Calculated properties

compound	space group	case	functional	calculated band-gap energy [eV]
O2PbSn	R3m, #160	-1.5% biaxial strain in the (0001) plane	DFT (PBE)	1.16
ordered ZnSi0.25Ge0.75N2	P1, #1	-	PBE0@PBE	4.12
FeNaO6Y2	R-3, #148	+3% uniaxial strain along [0001]	HSE06 hybrid DFT	2.82
AuPSr2	Cmcm, #63	-	r2SCAN meta-GGA	0.00